Q: What does r2SCAN + SOC give for holes in BaSrYNbO6 (P-1)?
A: The peak relaxation-time-normalized power factor at 900 K is 37 ×10¹⁰ W/(m K² s).

Q: What does r2SCAN + SOC give for holes in Ba3Te2O9 (P63/mmc)?
A: The peak relaxation-time-normalized power factor at 300 K is 12 ×10¹⁰ W/(m K² s), the peak relaxation-time-normalized power factor at 600 K is 16 ×10¹⁰ W/(m K² s) and the peak relaxation-time-normalized power factor at 900 K is 18 ×10¹⁰ W/(m K² s).

Task: estimate the HSE06 + SOC result for electrons in LaHfTaO6 (P-31c).
Answer: peak relaxation-time-normalized power factor at 300 K 18 ×10¹⁰ W/(m K² s), peak relaxation-time-normalized power factor at 600 K 25 ×10¹⁰ W/(m K² s) and peak relaxation-time-normalized power factor at 900 K 25 ×10¹⁰ W/(m K² s)

Task: estimate the r2SCAN + SOC result for holes in Ba6Hf5S16 (I4/mmm) (remark: The undoped crystal's own electrons and holes change the coefficient by 10 μV/K or more up to 10¹⁹ per cm³ at 900 K, and the second set's often at heavier doping and lower temperature too. Those values, of which some even have their sign reversed, hang on the gap, and on giving electrons and holes the same relaxation time. r2SCAN usually makes a gap too narrow. HSE06 gives these bands a gap of 1.32 eV).
Answer: peak relaxation-time-normalized power factor at 300 K 14 ×10¹⁰ W/(m K² s), peak relaxation-time-normalized power factor at 600 K 26 ×10¹⁰ W/(m K² s) and peak relaxation-time-normalized power factor at 900 K 39 ×10¹⁰ W/(m K² s)